Computed values

| crystal | symmetry | system | theory | result |
|---|---|---|---|---|
| Zr3Sb | Pmmn, orthorhombic | - | r2SCAN+D3(BJ) | density of states within about 0.2 eV of the Fermi level 0.894 states/eV per atom |
| In3GaN2As2 | Amm2 | - | DFT-LDA | density of states within about 0.2 eV of the Fermi level 0.187 states/eV per atom |
| Sc3Ag2Zn3 | P-62m, hexagonal | - | r2SCAN meta-GGA | density of states within about 0.2 eV of the Fermi level 0.803 states/eV per atom |
| Ca2Bi3 | Immm, orthorhombic | - | r2SCAN-L | density of states within about 0.2 eV of the Fermi level 0.435 states/eV per atom |
| Hf2Zr3In | P4/mmm, tetragonal | - | HSE12s+SOC | density of states within about 0.2 eV of the Fermi level 0.949 states/eV per atom |
| Sr2MgAu | R3m, rhombohedral | - | r2SCAN+SOC | density of states within about 0.2 eV of the Fermi level 0.709 states/eV per atom; mean Fermi velocity 4.673 10⁵ m/s |
| Ti3MoCu2 | P4/mmm, tetragonal | - | HSE06 hybrid DFT | density of states within about 0.2 eV of the Fermi level 0.847 states/eV per atom |
| CoAuCu | P3m1, trigonal | +3% biaxial strain in the (11-20) plane | WC | density of states within about 0.2 eV of the Fermi level 0.989 states/eV per atom; mean Fermi velocity 3.327 10⁵ m/s; spin polarisation near the Fermi level -69.53 %; largest spin moment on one atom 1.738 μB; energy relative to the unstrained cell 19.91 meV/atom; mean in-plane stress, positive in tension 7.479 GPa |